Computed values

At the PET-MAD-S 1.6+D3(BJ) (machine-learned potential) level, BaKP (F-43m) shows a compression modulus of 27 GPa.
At the MACE-MPA-0 (machine-learned potential) level, NbW5Ta6 (Immm) shows a compression modulus of 269 GPa.
According to MACE-MPA-0 (machine-learned potential), Ni3Pd3Ga2 (Pmmm) has a compression modulus of 156 GPa.
At the vdW-DF3-opt1 level, AlInCoRh (F-43m) shows a compression modulus of 177 GPa.
According to GGA-PBEsol, LuIn3C3 (P63/mmc) has a compression modulus of 124 GPa.
According to GGA-PBEsol, Ru2CaSrO6 (C2/m) has a compression modulus of 173 GPa.
At the EAM (force field) level, aluminum (Al) (Fm-3m) shows a compression modulus of 75 GPa. In the lab, it shows a bulk modulus of 70 GPa (approximate).
According to PET-OMat-S (machine-learned potential), Ag2InSb (P21/m) has a compression modulus of 59 GPa.
At the SevenNet-l3i5 (machine-learned potential) level, Bi2RuZr3Hf3 (P-62m) shows a compression modulus of 107 GPa.
According to HISS, YCa2Te3 (P-3m1) has a compression modulus of 48 GPa.
At the SevenNet-0 (machine-learned potential) level, AgMnSc2 (P4/mmm) shows a compression modulus of 54 GPa.
At the PET-MAD-S 1.6 (machine-learned potential) level, AlIn3P2Sb2 (Pm) shows a compression modulus of 54 GPa.